When ordered Na₂.₅Li₀.₅Sb₀.₅As₀.₅ (R3m) is calculated with HSE06, the average volume per atom is 26 Å³/atom.